Simulation summary

When AgCs₂F₆ (I4/mmm) is calculated with DFT-r2SCAN, the volume is 20.6 Å³ per atom.
We ran DFT-r2SCAN on the (20-1) surface of Cu2Al2TeS3 (C2) and found that its surface energy is 0.48 J/m².
When CrSCl (chromium sulfide chloride) (Pmmn) is calculated with r²SCAN+rVV10 (remark: the magnetic order is undecided), the net moment is 1.00 μB per atom.
We ran DFT-HSE06 on Ba₂MgO₃ (Fddd) and found that its theoretical least direct gap is 3.67 eV.